{"compound": "rhombohedral Sc2Zr2Rh3 intermetallic", "space_group": "R-3m", "method": "r²SCAN", "volume [Å³/atom]": 19}
{"compound": "cubic Ba6In2OF", "space_group": "Fm-3m", "method": "r²SCAN+rVV10", "electrons per atom (filled shells, Ba 5p)": 5.9, "band centre from the Fermi level (filled shells, Ba 5p) [eV]": -14.27, "electrons per atom (filled shells, In 5s)": 1.6, "band centre from the Fermi level (filled shells, In 5s) [eV]": -4.62, "electrons per atom (filled shells, In 5p)": 3.4, "band centre from the Fermi level (filled shells, In 5p) [eV]": -0.57}